Relaxed structures from a DFT study of an As vacancy near the interface of Al2O3 on In-terminated InAs(001)

They can include metastable forms and reference structures, such as a clean host or a free molecule. Learned potentials proposed many of the starting structures, and made any amorphous part.

A periodic cell (Al62As39H2In48O104, net moment 1 μB), relaxed in r2SCAN:
255
Lattice="12.2171 0 0 0 12.2171 0 -0.1269 -0.2775 28.9809" pbc="T T T"
In 3.313 5.467 0.028
O 10.168 10.051 0.013
In 2.729 0.217 0.332
In 6.329 8.772 0.535
In 11.966 9.038 0.522
In 6.188 3.04 0.634
In 8.96 6.156 0.573
In 9.267 11.862 0.644
As 1.389 4.223 1.433
As 4.447 7.355 1.642
As 1.472 10.619 1.771
As 10.752 1.389 1.894
As 4.42 1.538 1.871
As 7.422 10.649 1.989
As 10.63 7.447 2.098
As 7.555 4.626 2.152
In 0.08 5.832 3.249
In 3.007 9.009 3.208
In 2.849 3.046 3.341
In 5.916 -0.02 3.442
In 9.176 2.979 3.385
In 9.053 9.09 3.432
In 0.043 12.114 3.448
In 5.896 6.089 3.506
As 1.496 7.49 4.781
As 7.577 1.459 4.864
As 4.389 4.497 4.94
As 10.71 4.473 4.907
As 4.455 10.538 4.855
As 10.625 10.629 4.904
As 1.484 1.471 4.973
As 7.494 7.604 4.958
In 12.158 9.022 6.334
In 6.031 2.983 6.378
In 9.093 6.032 6.365
In 3.025 12.11 6.427
In 9.081 12.153 6.439
In 12.122 2.945 6.508
In 2.936 6.067 6.474
In 5.992 9.119 6.491
As 4.588 1.413 7.936
As 7.514 4.547 7.897
As 10.563 7.6 7.898
As 1.499 10.529 7.873
As 10.555 1.455 8.011
As 1.41 4.537 7.983
As 4.485 7.564 8.008
As 7.527 10.659 7.983
In 3.032 2.983 9.374
In -0.04 12.05 9.354
In 8.973 3.042 9.486
In 6.015 6.027 9.523
In 12.044 6.077 9.452
In 2.998 9.108 9.546
In 9.023 9.095 9.493
In 6.087 -0.036 9.601
As 1.452 1.477 10.801
As 10.625 10.63 10.932
As 4.472 4.45 11.024
As 10.503 4.597 10.98
As 1.376 7.571 10.968
As 7.49 7.576 11.066
As 4.524 10.643 11.107
As 7.61 1.492 11.159
In 9.913 0.587 12.284
In 11.813 2.692 12.289
In 2.844 -0.011 12.424
In 2.752 5.887 12.446
In 12.07 9.085 12.501
In 9.002 6.043 12.62
In 6.005 3.009 12.652
In 5.946 9.024 12.691
As 1.165 4.282 13.907
H 7.106 9.757 13.873
As 4.171 7.497 13.972
As 1.225 10.838 13.972
As 4.263 1.466 14.118
As 10.561 7.6 14.091
As 7.36 4.616 14.282
As 9.569 0.118 14.807
In 9.237 9.733 15.104
In 8.485 2.46 15.306
In 2.789 9.33 15.358
In 2.948 3.273 15.546
In -0.021 5.955 15.527
In 5.531 6.062 15.751
In 11.861 11.821 15.925
In 5.284 -0.063 15.978
O 6.845 1.337 16.11
O 4.649 10.114 16.117
O 11.204 9.822 16.302
O 3.91 4.84 16.543
O 6.688 7.836 16.474
O 10.955 5.163 16.873
O 1.519 6.657 16.927
Al 5.265 8.741 17.089
O 8.34 9.883 17.182
O 1.264 -0.01 17.259
O 4.28 7.305 17.293
O 2.307 2.532 17.413
O 8.867 2.582 17.359
O 1.858 9.494 17.426
O 9.651 7.725 17.498
Al 7.939 8.197 17.627
O 11.426 1.5 17.67
Al 9.73 5.946 17.733
Al 3.099 5.997 17.685
Al 7.132 1.309 17.846
O 8.111 5.277 17.826
Al 10.766 9.12 17.81
Al 0.9 1.563 18.021
O 5.824 0.107 18.091
Al 1.33 7.972 18.078
Al 1.862 11.002 18.368
O 8.56 0.42 18.466
Al 8.182 3.707 18.525
Al 8.697 10.931 18.53
Al 9.94 1.672 18.602
O 5.753 9.572 18.55
O 6.679 2.771 18.768
O 10.437 10.597 18.777
O 12.006 8.379 18.885
O 2.584 4.78 19.032
O 3.395 11.302 18.992
Al 2.84 3.033 19.051
Al 5.066 11.117 19.076
O 2.484 7.302 19.221
O 7.481 7.673 19.248
O 5.451 5.102 19.476
O 9.998 5.915 19.472
O 1.512 2.009 19.69
O 9.18 2.946 19.795
O 0.793 11.4 19.848
Al 6.35 6.464 19.902
O 8.065 10.128 19.918
O 4.197 2.579 20.125
Al 5.747 3.514 20.075
Al 11.22 11.434 20.124
O 10.622 0.859 20.211
O 11.572 3.39 20.159
Al 6.57 9.104 20.202
O 0.244 6.163 20.325
Al 11.147 5.002 20.429
O 5.273 7.793 20.398
Al 1.909 5.574 20.484
Al 3.557 7.844 20.497
Al 11.648 7.782 20.565
O 5.576 10.671 20.791
Al 9.099 6.565 20.873
O 9.898 8.125 20.963
Al 10.103 2.297 21.228
Al 0.614 2.709 21.177
O 7.477 6.068 21.235
O 2.998 9.339 21.24
Al 1.641 -0.167 21.338
Al 8.943 9.703 21.427
O 3.062 6.472 21.492
O 10.634 10.487 21.51
O 3.394 -0.032 21.609
O 5.968 1.044 21.631
O 6.712 3.57 21.573
O 1.602 4.167 21.632
Al 4.239 1.569 21.659
O 10.188 5.482 21.846
O 7.377 8.788 21.948
O 0.302 8.231 21.978
Al 4.133 10.531 21.979
O 1.058 1.255 22.134
O 8.318 11.179 22.3
Al 6.627 11.711 22.256
O 8.845 1.712 22.378
O 0.898 10.859 22.42
O 11.344 2.701 22.499
Al 1.69 9.268 22.498
Al 7.107 2.149 22.574
Al 7.074 5.146 22.708
O 3.91 2.636 22.961
O 5.266 5.16 22.965
Al 4.008 6.397 22.96
Al 11.479 10.719 23.07
O 4.819 7.909 23.161
O 5.42 10.888 23.203
Al 9.032 0.186 23.439
Al 1.431 4.563 23.392
Al 6.533 8.151 23.398
O 10.914 0.157 23.501
O 8.519 4.434 23.49
O 0.068 5.622 23.514
Al 0.018 1.533 23.594
Al 10.369 5.188 23.629
O 3.068 10.347 23.607
O 7.194 0.579 23.764
Al 0.03 7.473 23.822
Al 4.837 3.718 23.91
O 1.813 8.198 23.859
O 2.814 5.549 24.039
O 7.217 6.612 23.979
O 6.445 2.89 24.156
O 11.548 9.364 24.187
O 1.05 3.089 24.266
O 10.419 6.87 24.299
Al 4.302 11.298 24.459
O 8.964 11.33 24.938
O 4.537 0.681 25.041
O 6.598 9.065 24.984
Al 8.347 3.623 25.059
Al 2.712 9.156 25.077
O 0.747 0.826 25.212
O 10.134 4.116 25.22
Al 6.541 1.278 25.323
O 4.55 4.534 25.525
Al 7.523 10.455 25.541
Al 3.41 5.928 25.715
O 0.36 7.521 25.702
Al 7.353 6.411 25.779
O 3.607 7.73 25.778
O 4.241 10.151 25.802
O 8.227 2.006 25.857
Al 1.352 2.419 25.861
Al 12.018 9.282 25.925
O 1.477 10.119 26.029
O 7.311 4.626 26.139
Al 10.478 6.953 26.05
Al 5.238 8.422 26.208
O 6.488 11.735 26.212
O 11.425 10.936 26.419
Al 0.744 11.757 26.434
O 8.775 7.125 26.508
Al 9.739 11.196 26.55
Al 4.149 1.402 26.614
O 5.884 6.856 26.579
O 5.688 2.265 26.661
O 2.817 2.402 26.704
Al 10.944 4.015 26.777
Al 5.71 4.063 26.764
O 8.469 9.98 26.935
O 0.211 3.102 26.979
O 11.407 5.7 27.02
O 10.761 8.467 26.972
O 2.302 5.637 27.053
Al 5.152 10.986 27.125
Al 0.768 6.58 27.173
Al 8.748 1.819 27.583
O 4.092 -0.007 27.741
O 9.525 0.24 27.698
O 5.552 9.405 27.735
Al 9.128 8.601 27.799
O 10.082 2.932 27.871
O 1.006 0.379 27.986
H 9.121 5.052 28.101
O 5.044 4.273 28.383
O 0.957 7.561 28.551
O 7.557 1.663 28.811
In 11.964 2.081 28.802
O 8.038 7.765 28.952

A periodic cell (Al62As39H2In48O104, net moment 1 μB), relaxed in r2SCAN:
255
Lattice="12.2171 0 0 0 12.2171 0 -0.1269 -0.2775 28.9809" pbc="T T T"
In 3.299 5.467 0.021
O 10.152 10.052 0.009
In 2.711 0.212 0.331
In 6.308 8.763 0.521
In 11.95 9.039 0.513
In 6.172 3.033 0.626
In 8.939 6.149 0.573
In 9.238 11.86 0.651
As 1.366 4.226 1.426
As 4.419 7.355 1.639
As 1.444 10.62 1.771
As 10.72 1.391 1.896
As 4.399 1.536 1.866
As 7.385 10.644 1.983
As 10.607 7.45 2.091
As 7.527 4.622 2.152
In 0.046 5.829 3.245
In 2.969 9.002 3.21
In 2.819 3.04 3.332
In 5.875 -0.032 3.444
In 9.136 2.971 3.391
In 9.02 9.09 3.419
In -0.001 12.104 3.445
In 5.859 6.079 3.501
As 1.452 7.488 4.787
As 7.526 1.452 4.871
As 4.346 4.491 4.938
As 10.671 4.476 4.902
As 7.454 7.61 4.939
As 4.403 10.538 4.863
As 10.583 10.619 4.909
As 1.44 1.468 4.957
In 9.049 6.044 6.345
In 12.103 9.007 6.35
In 5.963 2.961 6.389
In 2.949 12.1 6.429
In 9.036 12.147 6.438
In 12.085 2.94 6.494
In 2.889 6.056 6.475
In 5.949 9.11 6.481
As 4.481 1.415 7.947
As 7.461 4.559 7.858
As 10.52 7.571 7.923
As 1.411 10.538 7.893
As 10.511 1.465 7.999
As 1.359 4.525 7.986
As 4.433 7.562 7.998
As 7.485 10.642 7.976
In 2.926 2.967 9.431
In 8.945 3.091 9.44
In 12.097 12.069 9.391
In 5.952 6.002 9.499
In 11.991 6.03 9.484
In 2.932 9.103 9.527
In 8.977 9.085 9.501
In 5.998 -0.064 9.554
As 1.343 1.466 10.89
As 7.49 1.563 11.011
As 4.416 4.449 11.025
As 7.437 7.537 11.039
As 1.331 7.551 10.963
As 10.528 10.655 10.965
As 10.474 4.541 11.05
As 4.453 10.624 11.077
In 9.567 0.532 12.331
In 11.669 2.576 12.442
In 2.828 -0.012 12.452
In 2.701 5.868 12.462
In 12.052 9.108 12.462
In 5.926 2.967 12.638
In 8.95 6.046 12.623
In 5.861 8.97 12.626
H 6.933 9.759 13.776
As 1.167 4.214 13.934
As 4.15 7.452 13.981
As 1.19 10.822 13.97
As 4.333 1.38 14.137
As 10.547 7.631 14.066
As 7.376 4.543 14.25
As 8.404 12.075 14.594
In 9.451 9.773 15.2
In 2.85 9.401 15.35
In 8.442 2.428 15.46
In 0.022 5.945 15.517
In 3.026 3.201 15.556
In 5.821 12.017 15.714
In 5.576 6.027 15.761
In 11.855 12.016 15.956
O 4.729 10.101 16.091
O 6.678 1.719 16.346
O 11.243 9.93 16.364
O 3.942 4.814 16.531
O 6.745 7.817 16.465
O 10.899 5.235 16.791
O 1.537 6.634 16.934
Al 5.298 8.707 17.048
O 1.396 -0.011 17.235
O 8.355 9.941 17.179
O 4.333 7.259 17.267
O 2.349 2.553 17.439
O 9.15 2.753 17.383
O 1.901 9.476 17.402
O 9.668 7.791 17.508
Al 7.947 8.262 17.646
O 11.524 1.402 17.718
Al 3.131 5.975 17.68
Al 9.716 6 17.715
O 8.105 5.306 17.875
Al 10.8 9.166 17.856
Al 7.032 1.303 17.997
O 5.955 -0.054 18.057
Al 1.012 1.514 18.051
Al 1.367 7.965 18.073
Al 1.91 10.984 18.346
O 8.601 0.518 18.43
O 5.781 9.489 18.539
Al 8.687 11.006 18.532
Al 10.043 1.733 18.622
Al 8.289 3.735 18.565
O 10.422 10.632 18.802
O 6.818 2.783 18.913
O 12.049 8.407 18.893
O 2.63 4.774 19.045
Al 5.09 11.038 19.025
O 3.421 11.233 19.044
Al 2.9 3.031 19.068
O 2.537 7.302 19.196
O 7.529 7.687 19.264
O 10.047 5.933 19.442
O 5.479 5.107 19.487
O 1.646 1.909 19.727
O 0.804 11.409 19.811
O 9.307 3.015 19.864
O 11.819 3.463 19.933
Al 6.397 6.465 19.889
O 8.07 10.163 19.915
O 4.269 2.584 20.125
Al 5.796 3.548 20.128
Al 11.244 11.446 20.127
O 10.639 0.874 20.238
Al 6.593 9.094 20.213
O 0.276 6.181 20.329
Al 11.194 4.974 20.367
O 5.308 7.773 20.42
Al 1.926 5.556 20.488
Al 3.588 7.833 20.493
Al 11.676 7.782 20.568
O 5.591 10.654 20.77
Al 9.144 6.551 20.856
O 9.921 8.126 20.958
Al 0.643 2.714 21.116
O 7.52 6.057 21.228
O 3.014 9.322 21.24
Al 1.659 -0.126 21.289
Al 10.044 2.225 21.295
Al 8.962 9.709 21.419
O 3.075 6.469 21.489
O 10.643 10.502 21.508
O 3.407 -0.019 21.605
O 5.991 1.034 21.634
O 6.735 3.574 21.631
O 1.637 4.156 21.64
Al 4.263 1.568 21.652
O 10.231 5.448 21.808
Al 4.136 10.54 21.942
O 0.309 8.251 21.987
O 7.396 8.796 21.95
O 1.055 1.27 22.123
O 8.329 11.178 22.313
Al 6.634 11.691 22.251
O 8.822 1.7 22.446
O 11.354 2.734 22.393
O 0.909 10.885 22.377
Al 1.705 9.29 22.498
Al 7.083 2.134 22.619
Al 7.095 5.162 22.714
O 3.942 2.632 22.959
O 5.282 5.169 22.971
Al 4.017 6.4 22.96
Al 11.501 10.745 23.057
O 4.827 7.908 23.181
O 5.41 10.879 23.182
Al 1.435 4.568 23.383
Al 6.541 8.162 23.398
Al 9.02 0.166 23.482
O 10.909 0.185 23.488
O 8.538 4.452 23.499
O 0.079 5.633 23.51
Al 0.02 1.558 23.563
Al 10.382 5.196 23.606
O 3.055 10.354 23.595
O 7.176 0.552 23.793
Al 0.041 7.487 23.807
Al 4.848 3.727 23.913
O 1.817 8.206 23.857
O 2.821 5.545 24.038
O 7.23 6.624 23.978
O 6.449 2.886 24.186
O 11.561 9.395 24.181
O 1.011 3.095 24.251
O 10.421 6.88 24.278
Al 4.293 11.301 24.437
O 4.543 0.674 25.044
O 6.602 9.078 24.983
O 8.972 11.323 24.967
Al 8.358 3.624 25.063
Al 2.713 9.163 25.073
O 0.742 0.831 25.196
O 10.153 4.101 25.206
Al 6.537 1.27 25.347
O 4.556 4.542 25.527
Al 7.518 10.463 25.56
Al 3.41 5.932 25.713
O 0.348 7.53 25.695
Al 1.336 2.422 25.848
Al 7.358 6.413 25.776
O 3.602 7.733 25.783
O 4.241 10.154 25.783
O 8.229 2.005 25.865
Al 12.02 9.297 25.919
Al 10.485 6.967 26.032
O 1.479 10.129 26.027
O 7.316 4.628 26.141
Al 5.235 8.426 26.197
O 6.488 11.741 26.24
O 11.428 10.945 26.43
Al 0.744 11.768 26.427
O 8.782 7.123 26.503
Al 4.136 1.404 26.607
O 5.89 6.864 26.574
Al 9.741 11.177 26.584
O 5.679 2.263 26.678
O 2.814 2.418 26.666
Al 10.948 4.019 26.77
Al 5.712 4.063 26.766
O 0.213 3.108 26.98
O 2.294 5.641 27.046
O 11.4 5.707 27.009
O 10.752 8.484 26.959
O 8.451 9.976 26.954
Al 5.133 10.988 27.12
Al 0.762 6.586 27.164
Al 8.749 1.818 27.589
O 4.066 -0.007 27.732
O 9.52 0.238 27.713
O 5.529 9.406 27.729
Al 9.117 8.59 27.796
O 10.083 2.936 27.867
O 1.002 0.394 27.98
H 9.108 5.044 28.103
O 5.036 4.278 28.383
O 0.945 7.564 28.545
O 7.557 1.667 28.818
In 11.954 2.086 28.804
O 8.02 7.757 28.946

A periodic cell (Al62As39H2In48O104, charge -1), relaxed in r2SCAN:
255
Lattice="12.2171 0 0 0 12.2171 0 -0.1269 -0.2775 28.9809" pbc="T T T"
In 3.291 5.465 0.014
In 2.685 0.179 0.321
In 6.309 8.784 0.537
In 11.948 9.005 0.524
In 8.941 6.144 0.589
In 6.154 3.032 0.65
In 9.292 11.804 0.655
As 1.385 4.221 1.453
As 4.442 7.342 1.65
As 1.452 10.587 1.79
As 10.751 1.355 1.907
As 4.39 1.508 1.867
As 7.423 10.629 2.006
As 10.612 7.433 2.117
As 7.546 4.607 2.163
In 3.005 8.99 3.238
In 0.066 5.821 3.283
In 2.85 3.033 3.358
In 9.171 2.952 3.402
In 5.901 -0.03 3.455
In 5.896 6.083 3.525
In 9.047 9.068 3.478
In 0.042 12.094 3.477
As 1.489 7.478 4.816
As 7.565 1.444 4.885
As 10.71 4.444 4.935
As 4.457 10.522 4.885
As 10.626 10.611 4.937
As 1.488 1.456 4.991
As 4.391 4.485 4.959
As 7.496 7.577 4.997
In 6.028 2.974 6.423
In 9.096 6 6.416
In 12.164 9.016 6.392
In 12.137 2.924 6.549
In 2.926 6.04 6.513
In 6.005 9.107 6.533
In 3.025 12.1 6.467
In 9.084 12.147 6.47
As 10.583 7.567 7.941
As 1.475 10.559 7.931
As 4.584 1.402 7.978
As 10.557 1.444 8.046
As 1.438 4.487 8.041
As 7.536 4.504 7.951
As 4.485 7.547 8.027
As 7.554 10.645 8.019
In 3.043 2.935 9.499
In 6.009 5.997 9.55
In 12.036 6.004 9.502
In 9.074 9.097 9.543
In 12.173 12.089 9.461
In 6.119 -0.027 9.632
In 8.996 3.001 9.579
In 3.009 9.121 9.557
As 1.418 7.524 10.934
As 1.372 1.533 10.953
As 7.493 7.583 11.045
As 10.636 10.639 11.033
As 4.598 4.361 11.094
As 10.473 4.591 11.076
As 4.536 10.668 11.107
As 7.649 1.43 11.241
In 2.881 0.03 12.446
In 2.867 5.879 12.387
In 12.117 9.008 12.479
In 9.858 0.51 12.553
In 11.66 2.703 12.56
In 8.825 5.962 12.668
In 5.998 9.065 12.664
In 6.175 2.958 12.858
H 7.163 9.793 13.842
As 1.196 4.417 13.889
As 4.264 7.495 13.893
As 1.454 10.601 13.945
As 10.479 7.592 14.012
As 4.287 1.49 14.147
As 7.627 4.435 14.499
As 9.574 0.167 15.139
In 9.371 9.787 15.061
In 3.018 3.392 15.451
In 5.715 5.989 15.48
In -0.065 6.081 15.468
In 2.912 9.135 15.52
In 12.007 11.573 15.686
In 10.338 3.031 15.79
In 5.402 -0.077 15.942
O 7.011 1.139 15.931
O 4.749 10.13 16.052
O 11.303 9.648 16.287
O 3.971 5.011 16.451
O 6.629 7.731 16.556
O 10.884 5.064 16.773
O 1.426 6.755 16.913
Al 5.288 8.781 17.077
O 3.968 7.644 17.159
O 8.432 9.801 17.193
O 1.068 0.07 17.297
O 2.358 2.602 17.302
O 8.898 2.603 17.373
O 9.679 7.656 17.478
O 1.819 9.607 17.503
Al 7.292 1.349 17.638
Al 3.074 6.119 17.552
Al 7.964 8.124 17.61
O 11.435 2.049 17.75
Al 9.765 5.917 17.773
Al 10.723 9.116 17.805
Al 0.9 1.712 17.913
O 8.147 5.303 17.906
O 5.963 0.139 18.074
Al 1.302 8.067 18.1
Al 1.842 11.139 18.389
O 8.648 0.45 18.456
Al 8.194 3.71 18.538
O 5.753 9.62 18.534
Al 8.7 10.954 18.495
Al 9.951 1.741 18.7
O 6.717 2.753 18.694
O 10.454 10.622 18.756
Al 2.943 3.115 18.912
O 2.619 4.855 18.922
O 11.959 8.373 18.89
O 3.425 11.472 18.884
Al 5.096 11.207 19.02
O 2.422 7.332 19.253
O 7.494 7.693 19.251
O 5.487 5.1 19.437
O 10.089 5.933 19.5
O 1.592 2.121 19.577
O 9.233 3.046 19.848
Al 6.365 6.471 19.885
O 8.055 10.17 19.898
O 0.791 11.482 19.898
O 4.224 2.605 20.05
Al 5.794 3.498 20.005
Al 11.2 11.469 20.121
O 10.649 0.915 20.24
Al 6.557 9.137 20.161
O 0.262 6.131 20.341
O 5.263 7.808 20.334
Al 1.971 5.661 20.402
O 11.574 3.355 20.524
Al 11.161 4.999 20.531
Al 11.617 7.754 20.536
Al 3.552 7.899 20.485
O 5.534 10.716 20.76
Al 9.099 6.555 20.89
Al 0.885 2.782 21.049
O 9.874 8.126 20.961
O 7.476 6.046 21.217
O 2.966 9.397 21.2
Al 1.538 -0.087 21.422
Al 10.117 2.372 21.352
Al 8.923 9.706 21.4
O 6.696 3.55 21.54
O 3.107 6.507 21.468
O 10.599 10.517 21.495
O 3.298 0.049 21.598
O 5.929 1.048 21.633
Al 4.232 1.609 21.599
O 1.755 4.218 21.585
O 10.141 5.465 21.878
O 0.27 8.262 21.92
O 7.35 8.783 21.899
Al 4.079 10.606 21.937
O 0.84 1.381 22.109
Al 6.598 11.71 22.231
O 8.78 1.637 22.302
O 8.274 11.137 22.318
Al 1.632 9.301 22.446
O 0.84 10.909 22.465
Al 7.083 2.147 22.576
Al 7.079 5.101 22.682
O 3.832 2.665 22.89
Al 4.043 6.394 22.936
O 10.974 2.954 22.958
O 5.28 5.135 22.974
Al 11.409 10.74 23.075
O 4.83 7.907 23.153
O 5.371 10.91 23.169
Al 8.983 0.171 23.425
Al 1.552 4.592 23.377
O 0.154 5.599 23.422
Al 6.542 8.133 23.351
O 10.852 0.194 23.48
O 8.451 4.294 23.496
Al 10.475 4.914 23.594
O 3.023 10.386 23.573
Al 12.077 1.684 23.655
O 7.169 0.556 23.765
Al 0.018 7.419 23.801
O 1.772 8.225 23.787
Al 4.784 3.688 23.89
O 7.239 6.59 23.913
O 2.893 5.595 24.057
O 6.342 2.814 24.152
O 11.464 9.353 24.152
O 1.112 3.135 24.268
O 10.47 6.701 24.276
Al 4.264 11.307 24.436
O 6.577 9.038 24.949
O 8.933 11.311 24.933
O 4.481 0.684 25.034
Al 2.617 9.185 25.03
Al 8.336 3.605 25.109
O 0.602 0.91 25.239
Al 6.495 1.257 25.312
O 10.064 4.14 25.333
O 4.484 4.405 25.529
Al 7.487 10.437 25.512
Al 3.583 5.991 25.75
Al 7.248 6.356 25.699
O 0.404 7.554 25.665
O 3.49 7.81 25.77
O 4.216 10.16 25.767
O 8.183 1.989 25.884
Al 1.329 2.46 25.879
Al 11.953 9.262 25.881
Al 10.377 6.86 26.004
O 1.408 10.173 25.964
O 7.233 4.595 26.137
Al 5.146 8.443 26.101
O 6.447 11.707 26.191
O 5.628 6.748 26.296
O 11.363 10.908 26.42
Al 0.655 11.781 26.411
O 8.659 7.074 26.451
Al 4.11 1.344 26.633
Al 9.681 11.168 26.553
O 5.657 2.185 26.704
O 2.759 2.311 26.772
Al 5.656 3.966 26.755
Al 10.919 4.035 26.857
O 10.672 8.406 26.869
O 8.406 9.953 26.923
O 0.21 3.153 27.017
O 2.372 5.683 27.043
O 11.421 5.721 27.009
Al 0.798 6.605 27.115
Al 5.13 10.937 27.111
Al 8.723 1.796 27.608
O 9.467 0.202 27.713
Al 9.079 8.557 27.745
O 5.532 9.33 27.675
O 4.069 -0.073 27.753
O 10.081 2.886 27.91
O 0.942 0.346 27.994
H 9.191 5.073 28.106
O 5.027 4.258 28.378
O 0.942 7.583 28.508
O 7.541 1.679 28.843
In 11.973 2.072 28.822
O 7.984 7.719 28.901
O 10.023 9.713 28.943
